First-principles data

Task: estimate the r2SCAN+D3(BJ) result for a tin atom occupying a bismuth lattice site (Sn_Bi) (site 2 of 4) in α-BiI (C2/m) (6.25% Sn doping).
Answer: total spin moment per cell 1 μ_B and highest spin moment of any atom 0.261 μ_B